Simulation summary

Q: What does PBEsol ΔSCF on r2SCAN+rVV10 geometries give for a Cl atom (in Cl3Ti; bonded to Ti, and to Ru of the surface; one of 2 alike) of reacted TiCl4 (split into Cl3Ti (on O and Ru) and Cl (on Ru)) on 0.25 ML O(hcp)/Ru(0001)-(2×2) (0.99 nm⁻² coverage) (remark: its lab check passed, but had no case like this; other products may be lower)?
A: The Cl 2p3/2 binding energy (referenced to the Fermi level, calibrated to one measured line) is 198.31 eV.

Task: estimate the transition-state theory on r2SCAN+rVV10 result for the ligand transfer F* + AlCl3 → Cl* + AlFCl2, which hands Cl to a top Ga atom (originally bonded to 3 F and 2 O) on fluorine-passivated β-Ga2O3(010) with 11.6 fluorine atoms per nm² (1.37 nm² slab cell) (remark: this method missed its lab check on barriers; a higher saddle may lie on the way; the products lie above the transition state; the surface is metastable, as it has a lower form).
Answer: lg(k/s⁻¹) at 150 °C, reactant already adsorbed 4.3, lg(k/s⁻¹) at 250 °C, reactant already adsorbed 5.9 and lg(k/s⁻¹) at 350 °C, reactant already adsorbed 7.0

Q: What does r2SCAN ΔSCF on r2SCAN+rVV10 geometries give for a Cl atom (in Cl2HSi; bonded to Si; one of 2 alike) of the adsorbed product of the step N-H* + SiHCl3 → N-SiHCl2* + HCl on β-Si3N4(0001) slab terminated by 6.0 NH2 and 6.0 NH per square nanometer of surface (0.67 nm⁻² coverage) (remark: not checked against measurements; the product may have lower forms)?
A: The ΔBE(Cl 2p3/2) vs. Cl bonded to Si in SiHCl3(g) is -2.36 eV, the ΔBE_initial(Cl 2p3/2) vs. Cl bonded to Si in SiHCl3(g) is -1.25 eV and the final-state term of ΔBE(Cl 2p3/2) vs. gas-phase SiHCl3 (reference Cl bonded to Si) is -1.11 eV.

Q: What does r2SCAN on r2SCAN+rVV10 geometries give for a free-standing (101) film of 5 cation layers cut from anatase (I41/amd) TiO2 (bare) (remark: not checked against measurements)?
A: The surface energy σ (mean of both faces) is 0.7 J/m^2 and the magnitude of the vacuum potential step across the slab is 0.01 eV.

Q: What does DFT-r2SCAN give for mode I cleavage on (110) in SiC (#216) (silicon and carbon in the top layer of each fracture surface, split between planes spaced 1.54 Å apart) (remark: on a k-mesh that may miss the band edges)?
A: The calculated band gap at a rigid opening of 0.15 Å is 1.66 eV, the calculated band gap at a rigid opening of 0.3 Å is 1.59 eV, the calculated band gap at a rigid opening of 0.45 Å is 1.53 eV, the calculated band gap at a rigid opening of 0.6 Å is 1.47 eV, the calculated band gap at a rigid opening of 0.8 Å is 1.36 eV and the calculated band gap at a rigid opening of 1.05 Å is 1.18 eV.

Task: estimate the r2SCAN+rVV10 result for an N atom (bonded to H, N and C; donating an H bond to O) of intact adsorbed benzotriazole on amorphous HfO2 with a surface OH density of 6.7 nm⁻² (0.84 nm⁻² coverage) (remark: one small patch, and a learned potential made the glass).
Answer: d(N–H) 1.06 Å, bonded N–N distance 1.33 Å, d(N–C) 1.36 Å, H···O distance of the donated hydrogen bond 1.62 Å and height h above the top non-H atom of the adsorbate-free slab -0.2 Å

Q: What does HSE06 on r2SCAN geometries give for an O atom (bonded to 4 In; 3.45 Å from the defect) at interstitial H (charge -1; as a hydroxyl; nearest metals In at 2.8 Å, In at 2.8 Å, In at 2.9 Å, In at 3.0 Å and In at 3.1 Å) in amorphous oxide with a metal composition of In:Ga:Zn = 2:1:1 (remark: such values missed their lab check; a learned potential made the glass; it may ionize in a larger cell; metals trap two of the electrons, and in HSE06 such forms are almost never as stable as charge +1; includes a lasting rearrangement of the glass)?
A: The NQCC C_Q for ¹⁷O is -2.12 MHz.

Task: estimate the optB88-vdW//rev-vdW-DF2 result for scission of CH3CHNHCH3* into CH3CNHCH3* and H* on the (100) face of the δ phase of Ni2Si terminated by Ni (axes b < a < c) (remark: not checked against measurements).
Answer: ΔE_rxn (species adsorbed separately) 0.37 eV

Task: estimate the PBE0-D3(BJ)/SMD//B3LYP-D4 with 12 explicit outer waters result for the aqueous half-reaction [Co(OH)3(H2O)3] + H⁺ + e⁻ ⇌ [Co(OH)2(H2O)4] (remark: the method's mean absolute error on like measurements is 0.19 V).
Answer: E°_red (vs. SHE) 1.71 V

Task: estimate the r2SCAN+rVV10 result for one Ne atom in a-HfSiO4 (at one supercell's bottleneck, ringed by 3 Hf, 4 Si and 7 O atoms and centred 1.46 Å from the nearest atom of the empty host, with a closest Ne–O contact of 2.32 Å) (remark: not checked against measurements; a learned potential made the glass; the top is approximate, as no saddle converged).
Answer: percolation barrier for permeation through the glass, measured from the free gas 1.19 eV, migration energy E_m (deepest site to the peak of the lowest-barrier path across the glass) 1.37 eV and zero-point energy (ZPE) correction to the energy barrier for permeation 0.03 eV

Task: estimate the r2SCAN+rVV10//rev-vdW-DF2 result for the reaction cyclo[C(CCH2)CCCHCH]* → CH2CC(C)CHCHC* on Ni/Si-terminated NiSi(111) (remark: not checked against measurements).
Answer: ΔE_rxn (species adsorbed separately) 1.13 eV

Q: What does HISS give for a Ge dangling bond (backed by two Ge and one O) near the interface of Al2O3 on Ge(001) (0.2 Å into the Ge from interface 2, the lower (001) face of Ge against Al2O3) (remark: one site in one model; the same calculation in HSE06 failed its lab check on Si and SiC)?
A: The thermodynamic transition level ε(+1/-1) relative to the Ge valence band maximum is 0.47 eV.